DFT results

formula  symmetry  case  functional  remark  result
orthorhombic AlIn4P4Sb  Imm2, #44  (010) face, 8.4 Å thick film  hybrid DFT (HSE06)  -  computed min. direct gap 1.276 eV
Pd6ZnSi  I4/mmm  (100) surface, 8.1 Å film  PET-OMat-S (machine-learned potential)  -  surface energy γ 1.2 J m⁻²
orthorhombic CoCu4Pt2  Immm, #71  -  DFT (r2SCAN)  -  enthalpy of formation -0.1 eV per atom
orthorhombic ordered Mg0.5Hg0.5S  Pmc21, #26  (010) face, 7.0 Å thick film  HSE06+BSE  -  lowest direct exciton binding energy 0.812 eV; energy of the lowest optically active exciton 1.895 eV
rhombohedral C5HfTa2V2  R3m, #160  Si_C (next to 3 Hf and 3 Ta), 1/20 substitution  hybrid DFT (HSE06)  -  electronic density of states near the Fermi level (within about 0.4 eV) 0.224 states/eV per atom
Ca2Ti3O8  C2/m  (110) surface, 5.2 Å film  r2SCAN+D3(BJ)  -  surface energy γ 1.2 J m⁻²
cubic Fe11Si5  Pm-3m, #221  -  DFT (r2SCAN)  -  electronic density of states near the Fermi level (within about 0.4 eV) 0.706 states/eV per atom; spin polarization near the Fermi level -7.41 %; maximum local spin moment 2.773 Bohr magnetons
monoclinic CaCs2Se2  C2/c, #15  neutral Va_Cs, 30 atoms per supercell  hybrid DFT (HSE06)  doubtful  total spin moment per cell 0.500 Bohr magnetons; maximum local spin moment 0.177 Bohr magnetons
monoclinic Bi2O5Sr2  P21/c, #14  Cd_Bi, 1/8 substitution  DFT (PBEsol)  -  substitution energy 2.2 eV
In3AlO6  P-6m2  Se substituting for O (next to 4 In), 1 in 18  DFT (LDA)  doubtful: it includes the strain energy of another functional's geometry  substitution energy 3.3 eV
copper(II) tetracyanoborate  -  two-dimensional structure  DFT (r2SCAN)  -  IP 9.0 eV
AgZnGa  -  (11-20) film, about 9 Å thick, with Au for the outermost Ag  BEEF-vdW  doubtful  electronic density of states near the Fermi level (within about 0.2 eV) 0.292 states/eV per atom
trigonal ordered PtS0.8Se1.2  P-3m1, #164  neutral Va_Pt (site 3 of 3), 60-atom cell, chemical potentials of the pure elements  r2SCAN+D3(BJ)-ATM+SOC  doubtful: it includes the strain energy of another functional's geometry  formation energy 4.3 eV
potassium hexafluoroiridate(V)  -  (11-20)-oriented slab, film thickness ~8 Å, plane indexed on the ordered lattice  DFT (PBEsol)  -  magnetization M 0.2 μB per atom
MnFe2Ni3  Amm2  -  DFT (PBEsol)  -  unit cell dimension a 3.521 angstrom; lattice constant b 3.432 angstrom; lattice parameter c 10.78 angstrom; calculated density 8.738 g/cm^3; mean nearest-neighbour (NN) spacing 2.448 angstrom; shortest interatomic contact 2.429 angstrom
Ag2Zn8Ga  C2/m  (100) surface, 6.7 Å film  DFT (LDA)  -  computed bandgap 0.0 eV
Ga2Al2P3As  Pm  neutral As vacancy, 32-atom cell  hybrid DFT (HSE06)  -  computed largest spacing between adjacent energy levels near the Fermi level 0.882 eV; computed energy separation between the highest filled and lowest empty states 0.243 eV; total spin moment per cell 0.999 Bohr magnetons; maximum local spin moment 0.169 Bohr magnetons
Ti3WCo2  P4/mmm  (101) surface, 11.5 Å film  r2SCAN+rVV10  -  WF 4.2 eV
BaMg2Ag4Zn  R-3m  -  DFT (PBEsol)  -  computed bandgap 0.0 eV
tetragonal ordered YTe0.5Se0.5  P4mm, #99  (110) face, 14.5 Å thick film  LDA+SOC  -  computed bandgap 0.0 eV
tetragonal CGe2Mn2Zr2  I4/mmm, #139  (100) face, 3.8 Å thick film  hybrid DFT (HSE06)  -  computed bandgap 0.0 eV
ScAuIn  P-6m2  (11-20) surface, 4.7 Å film  DFT (LDA)  -  WF 4.1 eV
monoclinic HgSe3Zn2  Cc, #9  (010) face, 12.3 Å thick film  hybrid DFT (HSE06)  -  mean nearest-neighbour (NN) spacing 2.464 angstrom; vertical distance between the film's topmost and bottommost nuclei 10.65 angstrom; shortest interatomic contact 2.394 angstrom
Y2Rh2In  C2/m  Sc substituting for Y, 1 in 12  DFT (r2SCAN)  -  substitution energy 0.2 eV